Compound; Symmetry; Case; Method; Remark; Result
SnTi3Se6Te2; P3m1; at 4.5 GPa; r2SCAN+rVV10; -; "lattice constant a 3.612 Å; lattice constant c 23.73 Å; density 6.139 g/cm³; mean distance to the nearest neighbour 2.604 Å; mean distance from the Ti site to its 6 nearest neighbours 2.580 Å"
monoclinic beryllium arsenide BeAs2; C2/c; +1.6% biaxial strain in the (001) plane; DFT-HSE06; -; "lattice constant a 10.82 Å; lattice constant b 10.82 Å; lattice constant c 8.285 Å; density 4.601 g/cm³; mean distance to the nearest neighbour 2.244 Å; shortest distance from As to its first shell of neighbours 2.216 Å"
tetragonal intermetallic RuNiCuAl; P4mm; -; DFT-PBEsol; -; "lattice constant a 2.732 Å; density 8.523 g/cm³; mean distance to the nearest neighbour 2.488 Å"
cubic magnesium zinc cobalt sulfide MgZnCo4S8; F-43m; -1% biaxial strain in the (111) plane; DFT-HSE06; -; "lattice constant a 9.618 Å; density 4.345 g/cm³; mean distance to the nearest neighbour 2.268 Å; shortest distance from S to its first shell of neighbours 2.242 Å; longest distance from S to its first shell of neighbours 2.373 Å; strain normal to the (111) plane 0.664 %"
monoclinic intermetallic Co5Cu; P2/m; -3% biaxial strain in the (010) plane; DFT-PBEsol; -; "lattice constant a 4.149 Å; lattice constant b 2.514 Å; lattice constant c 5.840 Å; density 9.764 g/cm³; mean distance to the nearest neighbour 2.367 Å; shortest distance from Co to its first shell of neighbours 2.352 Å"
trigonal intermetallic TiIrCuAl5; P3m1; +3% biaxial strain in the (0001) plane; DFT-r2SCAN; -; "lattice constant a 4.326 Å; lattice constant c 7.788 Å; density 5.770 g/cm³; mean distance to the nearest neighbour 2.541 Å; shortest distance from Ir to its first shell of neighbours 2.517 Å; longest distance from Ir to its first shell of neighbours 2.908 Å"
monoclinic lutetium tantalum selenide LuTaSe4; P2/c; at 2 GPa; DFT-HSE06; -; "lattice constant a 6.417 Å; lattice constant b 6.858 Å; lattice constant c 6.672 Å; density 7.818 g/cm³; mean distance to the nearest neighbour 2.545 Å; shortest distance from Ta to its first shell of neighbours 2.418 Å"
orthorhombic intermetallic Fe3PtNi4; Pmmm; +0.5% uniaxial strain along [100]; DFT-PBEsol; -; "lattice constant a 2.567 Å; lattice constant b 5.037 Å; lattice constant c 7.085 Å; density 10.83 g/cm³; mean distance to the nearest neighbour 2.486 Å; shortest distance from Ni to its first shell of neighbours 2.472 Å"
Sc4GaSeS2; P2/m; -; DFT-r2SCAN; -; "lattice constant a 6.609 Å; lattice constant b 3.708 Å; lattice constant c 6.624 Å; density 4.242 g/cm³; mean distance to the nearest neighbour 2.648 Å; β of the conventional cell 108.8 °"
tetragonal indium gallium nitride In2GaN3; P-4m2; -; DFT-HSE06; -; "lattice constant a 3.398 Å; lattice constant c 14.55 Å; density 6.749 g/cm³; mean distance to the nearest neighbour 2.064 Å"
orthorhombic intermetallic Rh2NiPtAl4; Amm2; at 10 GPa; DFT-r2SCAN; -; "lattice constant a 4.218 Å; lattice constant b 5.646 Å; lattice constant c 8.501 Å; density 9.309 g/cm³; mean distance to the nearest neighbour 2.507 Å; mean distance from the Pt site to its 14 nearest neighbours 2.728 Å"
monoclinic intermetallic Fe2IrRh3Pt3; Cm; +0.5% biaxial strain in the (010) plane; DFT-PBEsol; not the ground state; "lattice constant a 8.482 Å; lattice constant b 3.800 Å; lattice constant c 8.076 Å; density 16.07 g/cm³; mean distance to the nearest neighbour 2.651 Å; shortest distance from Rh to its first shell of neighbours 2.634 Å"
monoclinic intermetallic MoW6; C2/m; at 3 GPa; DFT-r2SCAN; -; "lattice constant a 18.17 Å; lattice constant b 4.467 Å; lattice constant c 2.738 Å; density 18.02 g/cm³; mean distance to the nearest neighbour 2.735 Å; shortest distance from W to its first shell of neighbours 2.734 Å"
orthorhombic Bi2 Cd1 Mg1 Na1 Rb1; Pmm2; -; DFT-HSE06; -; "lattice constant a 4.786 Å; lattice constant b 4.802 Å; lattice constant c 8.967 Å; density 5.344 g/cm³; mean distance to the nearest neighbour 3.190 Å"
rhombohedral F3 Li1 Na2 O3 W1; R3; -; DFT-r2SCAN; -; "lattice constant a 5.308 Å; lattice constant c 15.06 Å; density 4.634 g/cm³; mean distance to the nearest neighbour 1.988 Å"
FeCo4Ni8; C2/m; at 2 GPa; DFT-PBEsol; -; "lattice constant a 7.768 Å; lattice constant b 3.447 Å; lattice constant c 10.10 Å; density 9.382 g/cm³; mean distance to the nearest neighbour 2.430 Å; shortest distance from Fe to its first shell of neighbours 2.443 Å"